Compound	Space group	Theory	Largest spin moment within a sphere [μB]	Best other order less best altermagnet [meV per magnetic atom]
Pu2KF11	Ibam, orthorhombic	r2SCAN+U	2.65	-2.1